Crystal & Case & Theory & Remark & Molecular adsorption energy (negative if bound) [eV] \\
\hline
clean (0001) facet of Ru & (tert-butylimido)tris(dimethylamido)tantalum adsorbed on a full inhibitor layer of (dimethylamino)trimethylsilane (bound by SiMe3(NMe2) → SiC5H14N* + ½ H2; 1.9 per nm²), less one molecule per cell,, 1.57 nm² cell & optB88-vdW//r2SCAN+rVV10 & not checked against measurements & -1.94 \\
bare W(110) & HfCl4 adsorbed on a full inhibitor layer of methanethiol (bound by MeSH → CH3S* + ½ H2; 8.1 per nm²), less one molecule per cell,, 1.48 nm² cell & r2SCAN+rVV10 & not checked against measurements; the reference layer relaxed to a lower form & -0.44 \\
amorphous SiO2 with 4.1 OH/nm² & bis(tert-butylimido)bis(dimethylamido)molybdenum adsorbed, 1.45 nm² cell & r2SCAN+rVV10 & not checked against measurements; one patch of a glass that a learned potential made; the slab has a lower form & -1.36 \\
amorphous Si3N4 with 4.3×10¹⁴ cm⁻² NH2 and 4.3×10¹⁴ cm⁻² NH & dicarbonyl(methylcyclopentadienyl)(nitrosyl)molybdenum adsorbed on a full inhibitor layer of acetic acid (bound by AcOH + NH2* → C2H3O2* + NH3; 4.3 per nm²), 1.16 nm² cell & ωB97M-V//r2SCAN+rVV10 & not checked against measurements; one patch of a glass that a learned potential made; the slab has a lower form & -1.01 \\
amorphous Al2O3 with 7.2 OH per nm² & tricarbonyl(trimethylenemethane)ruthenium adsorbed on a full inhibitor layer of bis(dimethylamino)dimethylsilane (bound by SiMe2(NMe2)2 + H* → SiC4H12N* + C2H7N; 1.8 per nm²), less one molecule per cell,, 1.11 nm² cell & r2SCAN+rVV10 & not checked against measurements; one patch of a glass that a learned potential made; the slab has a lower form & -0.81 \\
clean (110) facet of Mo & HfCl4 adsorbed on a full inhibitor layer of acetylacetone (enol) (bound by Hacac → C5H7O2* + ½ H2; 3.3 per nm²), 1.54 nm² cell & optB88-vdW//r2SCAN+rVV10 & not checked against measurements & -0.60 \\
amorphous HfO2 with 6.7 OH/nm² & MoCl5 adsorbed on a full inhibitor layer of butanethiol (bound by BuSH + OH* → C4H9S* + H2O; 3.3 per nm²), 1.19 nm² cell & optB88-vdW//r2SCAN+rVV10 & not checked against measurements; includes a rearrangement of the surface; one patch of a glass that a learned potential made & -1.67 \\
bare Cu(111) & MoCl5 adsorbed on a full inhibitor layer of pyridine (bound by pyridine → C5H4N* + ½ H2; 4.7 per nm²), less one molecule per cell,, 1.48 nm² cell & rev-vdW-DF2//r2SCAN+rVV10 & not checked against measurements & -2.61 \\